Computed values

With r2SCAN+U, we obtain for the (100) surface plane of K₂Mn₃F₈ [C2/m, #12] a surface energy of 0.29 J/m².
Calculations on BaTa₂O₆ (barium metatantalate) [P3̄1m, #162] with HSE06 yield a calculated band gap of 5.97 eV. In experiments on BaTa2O6 (orthorhombic), the band gap is 4.1 eV.
With r2SCAN+rVV10, we obtain for the (110) surface plane of half-Heusler yttrium palladium bismuthide a surface energy of 1.31 J/m².
Calculations on VAlB [Cmcm, #63] with r²SCAN yield a density of 4.54 g/cm³, an energy above competing phases of 41 meV/atom, a cohesive energy of 5.39 eV/atom and a states at Fermi level of 0.52 per eV per atom.